Calculated properties

crystal, symmetry, system, method, remark, result
zinc-blende InP, F-43m, "Cd on In's site next to Cd on In's site, charge -1, spin 1/2, about C2v symmetry, nucleus: In with 4 P at 2.55 to 2.57 Å, 6.4 Å from the atom with the most spin, mean of 2 alike", PBEsol on HSE06 geometries, probably depends on the cell's size, Voronoi spin population of the atom 0.007 electrons
alpha-cristobalite SiO2 (101) surface carrying 4.9 × 10¹⁴ single silanols/cm², -, "band of the antisymmetric C-H stretch of CH3 bonded to Hf (2 modes per cell) at the reacting site after the step O-H* + Hf(MeCp)2Me(OMe) → O-Hf(MeCp)Me(OMe)* + MeCpH, 1.6 nm² per periodic cell", PBEsol, not checked against measurements; the product may have lower forms, "integrated IR absorption intensity per cell, polarised along the surface normal 14 km/mol"
solid Pb(C6H12NS2)2 (C6H12NS2 has SMILES CCN(C(=S)[S-])C(C)C), -, "molecular crystal, SG C2/c, 2 f.u./primitive cell", r2SCAN+rVV10//rev-vdW-DF2, the same calculation in rev-vdW-DF2 missed its lab check on differences between like compounds; melting and decomposition are ignored; a very soft mode may overstate the entropy and pressure, decadic logarithm of the saturation pressure p_sat in Pa at 25 °C -11.5; decadic logarithm of the saturation pressure p_sat in Pa at 225 °C 0.5; decadic logarithm of the saturation pressure p_sat in Pa at 275 °C 2.1; decadic logarithm of the saturation pressure p_sat in Pa at 325 °C 3.4; sublimation temperature T_sub at a vapour pressure of 1 mmHg 549 K
"Mg-doped polar orthorhombic (Pca2_1) Hf0.5Zr0.5O2 with Mg on 3.12% of cation sites, compensating vacancies on 1.56% and uncompensated vacancies on 1.56% of the O sites", -, "stress-free boundary conditions, one quasirandom Zr16Hf15MgO62 simulation cell, whole-cell polarization switching that swaps polar and spacer layers", HSE06 on r2SCAN+rVV10 geometries, -, computed band gap (at the transition state) 2.21 eV
"HfO2(001) (monoclinic, hydroxylated, bridging OH at 7.6 nm⁻²)", -, "C atom (in C6H17HfN2O; bonded to 3 H and N; one of 2 alike) of the adsorbed product of the step O-Hf(NEtMe)3* + H2O → O-Hf(NEtMe)2(OH)* + HNEtMe (earlier: Hf(NEtMe)4 binds at O-H and loses NEtMe as HNEtMe), coverage 0.95 × 10¹⁴ cm⁻²", r2SCAN ΔSCF on r2SCAN+rVV10 geometries, not checked against measurements; the product may have lower forms, "core-level C 1s binding-energy shift relative to C bonded to 3 H and N in gaseous Hf(NEtMe)4, a mean over 4 such atoms -0.51 eV; initial-state C 1s chemical shift relative to C bonded to 3 H and N in gaseous Hf(NEtMe)4, averaged over 4 such sites 0.17 eV; final-state part of the C 1s binding-energy shift vs. the mean of 4 C atoms bonded to 3 H and N in gas-phase Hf(NEtMe)4 -0.68 eV"
amorphous In-Ga-Zn-O (In:Ga:Zn = 2:1:3), -, "In atom (bonded to 5 O; 3.00 Å from the defect) at interstitial H (charge -1; as a hydroxyl; nearest metals Zn at 2.6 Å, Zn at 2.6 Å, In at 2.6 Å, In at 2.8 Å and In at 2.8 Å)", r2SCAN, "not checked against measurements; a learned potential made the glass; it may ionize in a larger cell; metals trap two of the electrons, and in HSE06 such forms are almost never as stable as charge +1; includes a lasting rearrangement of the glass; without the cell's charged background, about 0.2 eV higher per unit of positive charge; with the core hole its sign may differ", initial-state contribution to the In 1s binding energy shift from the average over In atoms in the defect-free film 0.29 eV; initial-state In 1s core-level binding energy shift relative to the same atom in the defect-free structure 0.18 eV
"SiH3N(CH3)2* → SiH2N(CH3)2* + H* on F-precovered, Si-terminated NbSi2(10-12) (16.3 F/nm²)", -, slab cell with a surface area of 1.53 nm², RPBE//rev-vdW-DF2, "the layer has a lower arrangement that the search missed; the surface itself rearranges; the layer rearranges into a higher form than its reference, and a lower one may exist; may include a further rebuilding of the surface", TS energy vs. gas-phase reactant 1.39 eV
dangling bond of N3≡Ga• type near the SiO2 interface with both polar faces of GaN, -, "0.7 Å into the GaN from interface 1, the Ga face, (0001), of GaN against SiO2, total charge 0, reaction: among the atoms of Ga-H + HF, a step that breaks Ga-H and F-H and forms Ga-F, Ga-H and H-H", HISS, one path at one site in one model; an end point may not be fully relaxed; the path dips below its start; the path dips below its end; not checked against measurements, reaction energy ΔEr (EFS − EIS) 0.14 eV
"GaN(0001) with NH2 on three of every four top Ga atoms and NH3 on the fourth, with adsorbed SiH3(NiPr2)", -, "non-dissociative adsorption, θ = 0.95 nm⁻²", r2SCAN+rVV10, not checked against measurements; the slab has an unscreened polarization field, "energy of adsorption, negative when adsorption is favorable -0.56 eV"
amorphous La2Hf2O7, -, "reaction La-O + NH3 → La-NH2 + H-O of one molecule with one La-O bond, at one 2.43 Å bond picked for a low transition state, with the attacked La bonded to 5 O, and the leaving O to 1 Hf and 2 La at angles of 118° and 129° to the bond, before the molecule comes", r2SCAN+rVV10, a learned potential made the glass, QTAIM charge of the attacked La center 2.14 e; Bader effective charge of the departing O atom -1.34 e
cadmium(II) telluride, -, "phosphorus substituting for tellurium complexed with phosphorus substituting for tellurium, charge +1, C2v symmetry, local vibrational mode: the 3rd highest of 5, shared by the defect's P and P", RPBE at r2SCAN's lattice, -, harmonic wavenumber for a supercell of 64 lattice sites with single-k-point sampling 253 cm^-1
ScF3(100) at its fivefold site, -, "reaction Sc(acnac)2* + F* → Sc vacancy + ScF(acnac)2(g) (acnac = 4-iminopent-2-en-2-olate) at a top Sc atom (originally bonded to 5 F), 1.62 nm² cell", r2SCAN+rVV10, not checked against measurements; a state may be metastable; includes a rearrangement of the surface; the vacancy's form may be peculiar to r2SCAN+rVV10, E_des(etch product) 4.51 eV
"diamond(100)-(2×1), with one H on each dimer atom, after replacing 7.9 H per nm² by Br", -, 1.01 nm² slab cell, RPBE//r2SCAN+rVV10, r2SCAN+rVV10 missed its lab check on level shifts, ΔE_vac vs. the unmodified surface (referenced to the potential deep in the slab) 1.94 eV
amorphous indium-gallium oxide (2:1 In:Ga), -, "Ga atom (bonded to 5 O; to 4 O without the defect; 2.40 Å from the defect) at interstitial H (charge +1; as a hydroxyl; nearest metals Ga at 2.4 Å, In at 2.6 Å, Ga at 2.8 Å, Ga at 2.9 Å and In at 3.0 Å)", r2SCAN, "not checked against measurements; a learned potential made the glass; without the cell's charged background, about 0.2 eV higher per unit of positive charge; with the core hole its sign may differ", initial-state contribution to the Ga 1s binding energy shift from the average over Ga atoms in the defect-free film 0.38 eV; initial-state Ga 1s core-level binding energy shift relative to the same atom in the defect-free structure 0.35 eV
β-trisilicon tetranitride, P63/m, "silicon on the nitrogen site complexed with titanium substituting for silicon, charge +3, spin 1, on the N site with 3 Si at a mean 1.74 Å, about Cs symmetry, nucleus: Si with 4 N at 1.72 to 1.80 Å, 3.67 Å from the atom with the most spin, mean of 2 alike", HSE06, the isotropic part lacks core polarization, ²⁹Si isotropic hyperfine coupling constant -2.76 MHz; silicon-29 dipolar hyperfine coupling constant (A∥ − A_iso)/2 -0.42 MHz
adjacent substitutional niobium (on the tungsten site) and carbon (on the sulfur site) in free-standing monolayer 2H-WS2, -, -, rev-vdW-DF2, "a lower bound, as the guest's own compounds aren't counted; not checked against measurements", "formation energy when neutral (W-rich, with Nb from bcc Nb and C from graphite) 1.99 eV; formation energy when neutral (S-rich, with Nb from bcc Nb and C from graphite) 0.74 eV"